Sn2SiGeO8 [Pmmm] by WC (remark: doubtful: it includes the strain energy of another functional's geometry) => energy of mixing ΔE_mix (reference states: SnGeO4 and SnSiO4, both in space group Pmmm) -1.289 meV atom⁻¹